First-principles data

When a surface Si atom (bonded to H and 2 Si, and to Cl of the adsorbate; level with the adsorbate-free surface's top heavy atom) beside reacted GaCl3 (inserted into a surface Si-Si bond) on dimerized Si(100) (2×1) with a monolayer of H, one on each dimer atom (at a coverage of 0.85/nm²) is calculated with r2SCAN on r2SCAN+rVV10 geometries (remark: other products may be lower), the Bader charge of Si (ground state) is 1.12 e and the Bader charge of Si (with the core hole, counting its charge) is 0.09 e.
When the F_O–F_i complex in low quartz (SiO2) (charge 0, atom: Si with 1 F at 1.59 Å and 3 O at 1.60 Å, 1.6 Å from the defect) is calculated with r²SCAN, the Bader charge of Si (ground state) is 3.24 e and the change in the Bader charge of Si (from the perfect crystal) is 0.01 e.
When a surface Si atom (bonded to 4 N, and to O of the adsorbate; 1.7 Å below the adsorbate-free surface's top heavy atom) beside intact adsorbed O3 on a-Si3N4 surface at coverages of 4.3 nm⁻² for NH2 and 4.3 nm⁻² for NH (at a coverage of 0.86/nm²) is calculated with r2SCAN on r2SCAN+rVV10 geometries (remark: one small patch, and a learned potential made the glass; the surface is metastable, as it has a lower form; at best metastable, as a reacted form is lower), the Bader charge of Si (ground state) is 3.07 e and the Bader charge of Si (with the core hole, counting its charge) is 2.89 e.